* a-In–Ga–Zn–O with cation ratio In:Ga:Zn = 2:3:1, Ga atom (bonded to 4 O; 3.51 Å from the defect) at an O vacancy holding two H (charge +2; as one H on metal and a hydroxyl; the missing O was bonded to 2 In and 2 Ga; nearest metals Ga at 1.9 Å, Ga at 2.4 Å, In at 2.5 Å, In at 3.0 Å and In at 3.4 Å): DFT (r2SCAN) (remark: such values missed their lab check; a learned potential made the glass) gallium-71 quadrupolar coupling C_Q 13.5 MHz, electric-field-gradient (EFG) asymmetry η 0.80
* hydroxylated (0001) surface of wurtzite ZnO with 5.6 bridging OH groups per nm², Cl atom (bonded to Hf, and to Zn of the surface; one of 3 alike) of intact adsorbed HfCl4, surface coverage 0.92 nm⁻²: r2SCAN on r2SCAN+rVV10 geometries (remark: the slab has an unscreened polarization field; a bond of the surface opens) ground-state Bader charge of Cl -0.67 e, atoms-in-molecules (AIM) charge on Cl with the core vacancy present and its charge counted 0.03 e, change in adsorbate Bader electron population from the ground state to the core-hole state (overestimates electron transfer) 0.20, peak-to-peak variation of the initial-state chlorine 2p3/2 shift among like atoms 0.29 eV
* the gas-phase dissociation Y(NMe2)3⁺ → Y(NMe2)2⁺ + NMe2: ωB97M-V//ωB97X-D3(BJ) (remark: not checked against measurements) E$_{diss}$ at 0 K 1.83 eV
* acetic acid (HAc) on a bare (100)-oriented TaC substrate, non-dissociative adsorption, θ = 0.78 nm⁻²: rev-vdW-DF2 (remark: the same calculation in r2SCAN+rVV10 missed its lab check) electronic adsorption energy ΔE$_{ads}$, exothermic negative -1.12 eV
* gallium zinc oxide (amorphous, 1 Ga per 1 Zn), Zn atom (bonded to 4 O; 2.85 Å from the defect) at an O vacancy holding one H (charge +1; as H on metal; the missing O was bonded to 2 Ga and 1 Zn; nearest metals Ga at 1.8 Å, Ga at 1.9 Å, Zn at 2.6 Å, Zn at 2.9 Å and Ga at 3.3 Å): LAK on r2SCAN geometries (remark: such values missed their lab check; a learned potential made the glass) zinc-67 quadrupolar coupling C_Q 11.0 MHz
* iridium [Fm-3m, #225], (111) cleavage with H occupying interstitial sites on the fracture plane, 1 H per 3 primitive in-plane unit cells (planar density 5.21 × 10¹⁴ cm⁻²), electrically neutral cell, fracture plane between layers initially 2.22 Å apart: DFT (r2SCAN) rigid separation energy in the large-separation limit 3.945 J m-2
* rhenium [P6$_3$/mmc, #194], vacancy-mediated Fe diffusion, Re-site substitutional–vacancy pair, vacancy also on the Re site: RPBE on r2SCAN geometries μ(Fe) in the lowest-energy state 1.39 μB
* dissociation of adsorbed cyclo[C(CHCH$_3$)CH(O)CHCHCH] into cyclo[C(CHCH$_2$)CH(O)CHCHCH]* and H* on Rh(100): RPBE//rev-vdW-DF2 reaction barrier measured from the adsorbed reactant 0.61 eV